First-principles data

We ran HSE06 ΔSCF on r²SCAN+rVV10 geometries on a C atom (bonded to 2 N, and to Al of the surface) of intact adsorbed 1,3-dimethylimidazol-2-ylidene on amorphous Al2O3 bearing 7.2 OH groups per square nanometer (adsorption density 0.90 nm⁻²) (remark: not checked against measurements; one small patch, and a learned potential made the glass; the surface is metastable, as it has a lower form) and found that its core-level C 1s binding-energy shift (relative to C bonded to 2 N in gaseous IMe) is 1.30 eV.

We ran B2GP-PLYP-D3(BJ)//ωB97X-D3(BJ) on the splitting of a free CH3Cl molecule into neutral CH2Cl and H fragments (remark: not checked against measurements) and found that its bond dissociation energy at 0 K is 4.12 eV.

When the gas-phase reaction SeH(iPr) → SeH + iPr is calculated with ωB97M(2)//PBE0-D3(BJ), the bond dissociation enthalpy at 298 K is 263.2 kJ/mol.

When the reaction Ta(NMe2)5 → Ta(NMe2)4* + NMe2* (Ta(NMe2)5 = pentakis(dimethylamido)tantalum) at a full inhibitor layer of acetic acid (bound by AcOH → C2H3O2* + ½ H2; 7.6 per nm²) on bare Ru(0001) slab (1.57 nm² supercell) is calculated with rev-vdW-DF2//r²SCAN+rVV10 (remark: not checked against measurements; a surface atom is drawn up, over an unknown barrier; its electronic state is in doubt; the top may be a constrained point on the way into the layer), the transition-state energy (relative to the separated reactants) is 5.39 eV and the shift of the transition-state energy by the inhibitor (inhibited less uninhibited surface, each at its best site) is 6.99 eV.

We ran HSE06-D3(BJ)//r²SCAN+rVV10 on the etch step (*Si)3Si(OH) + HF(g) → (*Si)3SiF + H2O(g) (HF replacing OH) on Si(111), with one OH on each top Si atom (1.15 nm² surface cell) (remark: not checked against measurements) and found that its adsorption energy before reaction (negative if bound) is -0.73 eV, its reaction energy (from the separated reactants to the separated products) is -0.27 eV, its reaction energy (from the separated reactants to the adsorbed products, before desorption) is -0.51 eV and its desorption energy of the gaseous product is 0.24 eV.

We ran HSE06-D3(BJ)//r²SCAN+rVV10 on the reaction O-Hf(C5H5)(NMe2)2* + O3 → O-Hf(C5H5)(NMe2)(NMeCH2-OOOH)* (oxidant's insertion; following O-H* + HfCp(NMe2)3 → O-Hf(C5H5)(NMe2)2* + HNMe2; the grafted Hf is bonded to two O of the surface) on hydroxylated monoclinic-phase HfO2 (-111), OH site density 2.3 per nm² terminal plus 2.3 per nm² bridging (1.31 nm² surface cell) (remark: not checked against measurements; an electron probably moves on adsorption; the surface has already gained unpaired spins) and found that its adsorption energy before reaction (negative if bound) is -1.10 eV.

We ran r²SCAN-D4//PBE0-D3(BJ) on gaseous Ni(nacnac)2 (nacnac: N,N'-dimethyl-2,4-pentanediiminato) and found that its energy of the broken-symmetry singlet relative to the triplet is 23.1 kJ/mol.

We ran ωB97M-V//r²SCAN+rVV10 on bis(tert-butylimido)bis(dimethylamido)molybdenum adsorbed on amorphous Ta2O5 surface bearing 4.7 OH groups per nm² (1.27 nm² supercell) (remark: not checked against measurements; a lower, reacted state exists; crowded by its periodic images; one patch of a glass that a learned potential made; the slab has a lower form) and found that its molecular adsorption energy (negative if bound) is -2.04 eV.

We ran r²SCAN+rVV10 on Ca and Si co-doped wurtzite AlN (12.5% and 12.5% of cation sites, respectively) (zero stress, one Al36Ca6Si6N48 special quasirandom structure (SQS)) and found that its effective coordination number of Al is 3.8, its mean bond length of Al is 1.892 Å, its effective coordination number of Si is 3.9, its mean bond length of Si is 1.780 Å, its effective coordination number of Ca is 4.0 and its mean bond length of Ca is 2.237 Å.

When the etch step (*O)3SiH + HF(g) + NH3(g) → (*O)2SiHF + *OH + NH3(g) (HF breaking the Si-O back bond, with NH3 as the proton's relay) on α-cristobalite SiO2(101) with 4.9 Si-H per nm² (1.63 nm² surface cell) is calculated with HSE06-D3(BJ)//r²SCAN+rVV10 (remark: the saddle covers only a later part of the step), the calculated gap of the thin slab with its surface states (at the transition state) is 6.44 eV.

When the gas-phase dissociative ionization e⁻ + YEtCl2 → YEtCl⁺ (rearranged) + Cl + 2 e⁻ is calculated with B2GP-PLYP-D3(BJ)//ωB97X-D3(BJ) (remark: not checked against measurements), the thermochemical threshold energy at 0 K is 11.27 eV.

We ran CCSD(T)//ωB97X-D3(BJ) on the gas-phase dissociative electron attachment e⁻ + SiF2BrI → SiF2I + Br⁻ (remark: not checked against measurements) and found that its thermochemical threshold energy at 0 K is 0.75 eV.

When bcc W(100) with one adsorbed O atom per cell (161 Å² surface cell) is calculated with r²SCAN + Boltzmann transport (remark: this method missed its lab check; the bare face reconstructs in this cell), the diffuseness 1 - p of electron scattering (share of drift momentum lost, 0 if specular) is 0.549, the added resistivity times thickness per surface of a thick film is 10.68 μΩ cm nm, the diffuse-scattering cross-section per defect is 19.6 Å² and the rise in resistivity times thickness over the clean surface's, scaled to one defect per nm² is 3.82 μΩ cm nm.

We ran LAK on r²SCAN geometries on a Zn atom (bonded to 5 O at 1.94 to 2.24 Å) in amorphous InGaZnO4 (quenched structure 6, no defects) (remark: such values missed their lab check; a learned potential made the glass) and found that its quadrupole coupling C_Q of ⁶⁷Zn is -20.0 MHz.

We ran transition-state theory on r²SCAN+rVV10 on the reaction Si-O + HCl → Si-Cl + H-O of one molecule with one Si-O bond in H-free amorphous silicon oxycarbide with 9 at.% C (Si42C10O64 model) (attack on Si bonded to 3 O and 1 C, cleaving one typical 1.67 Å bond to O that bridges 2 Si at 131°) (remark: not checked against measurements; the glass is a bond-switching model; no tunnelling or back reaction) and found that its log10 of the prefactor in s⁻¹ (including the zero-point term, 900 °C) is 11.2.

When the reactant complex of the gas-phase oxygen transfer CuCl + N2O → CuOCl + N2 (total electron spin 0) is calculated with PBE0-D3(BJ)//ωB97X-D3(BJ) (remark: not checked against measurements), the enthalpy at 298 K relative to the separated reactants is -99.5 kJ/mol.